Calculated properties

When Cl adsorbed on clean Ir(100), coverage 6.8 nm⁻² (surface area of 1.18 nm² per cell) is calculated with r2SCAN+rVV10 (remark: from a provisional projection), the mean Cl-Ir ICOHP for added chlorine bonded to 2 Ir is -2.47 eV and the ICOBI_avg (Cl–Ir) for added Cl with 2 Cl–Ir bonds is 0.35.